Simulation summary

Q: What does PET-OMat-S (machine-learned potential) give for TlInK2I6 (R3, No. 146)?
A: The elastic constant C44 is 5.20 GPa, the Voigt-Reuss-Hill Poisson ratio ν_VRH is 0.334, the longitudinal wave velocity of the polycrystalline aggregate is 1.988 km/s, the isotropic aggregate VS is 0.994 km/s and the Debye characteristic temperature from elastic data is 91.72 K.

Q: What does MACE-MPA-0 (machine-learned potential) give for Ta3CuZn2 (P4/mmm)?
A: The elastic constant C44 is 106.7 GPa, the Voigt-Reuss-Hill Poisson ratio ν_VRH is 0.335, the longitudinal wave velocity of the polycrystalline aggregate is 4.244 km/s, the isotropic aggregate VS is 2.116 km/s and the Debye characteristic temperature from elastic data is 282.6 K.

Q: What does PET-OMAD-S (machine-learned potential) give for Ca4AsTe2Cl (I4/mmm, No. 139)?
A: The elastic constant C44 is 16.82 GPa, the Voigt-Reuss-Hill Poisson ratio ν_VRH is 0.246, the longitudinal wave velocity of the polycrystalline aggregate is 4.229 km/s, the isotropic aggregate VS is 2.454 km/s and the Debye characteristic temperature from elastic data is 264.8 K.

Q: What does SevenNet-l3i5 (machine-learned potential) give for Pd2ZrO6 (P-31m, No. 162)?
A: The elastic constant C44 is 97.22 GPa, the Voigt-Reuss-Hill Poisson ratio ν_VRH is 0.324, the longitudinal wave velocity of the polycrystalline aggregate is 6.796 km/s, the isotropic aggregate VS is 3.466 km/s and the Debye characteristic temperature from elastic data is 507.0 K.

Task: estimate the PET-OMAD-S (machine-learned potential) result for TaNbCu3Al3 (P4mm).
Answer: elastic constant C44 70.48 GPa, Voigt-Reuss-Hill Poisson ratio ν_VRH 0.299, longitudinal wave velocity of the polycrystalline aggregate 5.327 km/s, isotropic aggregate VS 2.854 km/s and Debye characteristic temperature from elastic data 389.4 K

Task: estimate the DFT (PBEsol) result for Na3AuO (Pm-3m).
Answer: elastic constant C44 19.36 GPa, Voigt-Reuss-Hill Poisson ratio ν_VRH 0.240, longitudinal wave velocity of the polycrystalline aggregate 3.588 km/s, isotropic aggregate VS 2.098 km/s and Debye characteristic temperature from elastic data 260.4 K

Q: What does SevenNet-0 (machine-learned potential) give for Nb2Hf2CN3 (P-3m1, No. 164)?
A: The elastic constant C44 is 106.4 GPa, the Voigt-Reuss-Hill Poisson ratio ν_VRH is 0.355, the longitudinal wave velocity of the polycrystalline aggregate is 6.363 km/s, the isotropic aggregate VS is 3.020 km/s and the Debye characteristic temperature from elastic data is 447.4 K.

Task: estimate the SevenNet-0 (machine-learned potential) result for TaScC2 (R3m, No. 160) (remark: doubtful: the cell is unstable against strain in DFT).
Answer: elastic constant C44 73.15 GPa, Voigt-Reuss-Hill Poisson ratio ν_VRH 0.317, longitudinal wave velocity of the polycrystalline aggregate 6.113 km/s, isotropic aggregate VS 3.164 km/s and Debye characteristic temperature from elastic data 457.7 K

Task: estimate the PET-OMat-S (machine-learned potential) result for Zn3Hg4CdTe8 (P3m1, No. 156).
Answer: elastic constant C44 13.18 GPa, Voigt-Reuss-Hill Poisson ratio ν_VRH 0.317, longitudinal wave velocity of the polycrystalline aggregate 2.927 km/s, isotropic aggregate VS 1.516 km/s and Debye characteristic temperature from elastic data 155.9 K

Q: What does MACE-MPA-0 (machine-learned potential) give for Ni2RhTa (I-4m2, No. 119)?
A: The elastic constant C44 is 126.2 GPa, the Voigt-Reuss-Hill Poisson ratio ν_VRH is 0.303, the longitudinal wave velocity of the polycrystalline aggregate is 5.436 km/s, the isotropic aggregate VS is 2.889 km/s and the Debye characteristic temperature from elastic data is 405.0 K.

Q: What does Stillinger-Weber (force field) give for Cd3Zn2Se2Te3 (R3m)?
A: The elastic constant C44 is 22.07 GPa, the Voigt-Reuss-Hill Poisson ratio ν_VRH is 0.296, the longitudinal wave velocity of the polycrystalline aggregate is 3.789 km/s, the isotropic aggregate VS is 2.040 km/s and the Debye characteristic temperature from elastic data is 220.3 K.

Task: estimate the DFT (PBEsol) result for xenotime YPO4 (I41/amd).
Answer: elastic constant C44 74.15 GPa, Voigt-Reuss-Hill Poisson ratio ν_VRH 0.310, longitudinal wave velocity of the polycrystalline aggregate 7.353 km/s, isotropic aggregate VS 3.860 km/s and Debye characteristic temperature from elastic data 563.6 K

Q: What does SevenNet-l3i5 (machine-learned potential) give for CoNiGe2Si2 (R3m, No. 160)?
A: The elastic constant C44 is 26.50 GPa, the Voigt-Reuss-Hill Poisson ratio ν_VRH is 0.406, the longitudinal wave velocity of the polycrystalline aggregate is 5.257 km/s, the isotropic aggregate VS is 2.088 km/s and the Debye characteristic temperature from elastic data is 292.0 K.

Q: What does PET-OMAD-S (machine-learned potential) give for AuCaP (P6_3/mmc, No. 194)?
A: The elastic constant C44 is 31.98 GPa, the Voigt-Reuss-Hill Poisson ratio ν_VRH is 0.271, the longitudinal wave velocity of the polycrystalline aggregate is 4.143 km/s, the isotropic aggregate VS is 2.320 km/s and the Debye characteristic temperature from elastic data is 282.2 K.

Q: What does PET-OMat-S (machine-learned potential) give for IrCoLuGe2 (I-4m2, No. 119)?
A: The elastic constant C44 is 61.00 GPa, the Voigt-Reuss-Hill Poisson ratio ν_VRH is 0.307, the longitudinal wave velocity of the polycrystalline aggregate is 4.456 km/s, the isotropic aggregate VS is 2.352 km/s and the Debye characteristic temperature from elastic data is 306.9 K.

Q: What does PET-OMat-S (machine-learned potential) give for ScHfGa6 (P4/mmm)?
A: The elastic constant C44 is 33.31 GPa, the Voigt-Reuss-Hill Poisson ratio ν_VRH is 0.317, the longitudinal wave velocity of the polycrystalline aggregate is 4.125 km/s, the isotropic aggregate VS is 2.135 km/s and the Debye characteristic temperature from elastic data is 274.3 K.